elemental ruthenium (Ru) (P63/mmc), cleavage along a (0001) plane doped with Co at Ru sites, 5.26 Co per nm² or 1 per 3 primitive cells of the plane, neutral cell, cut between atomic planes 2.13 Å apart by r2SCAN (remark: not checked against measurements) -> change in the rigid work of separation per Co atom (from the pure crystal's) -0.47 eV, peak traction (in rigid separation) 37.1 GPa, relative change in the peak traction (from the pure crystal's) -6.3 %